Calculated properties

Task: estimate the TM result for the (110) surface of Y2ZnIn (space group Fm-3m) (12.8 Å film).
Answer: WF 3.74 eV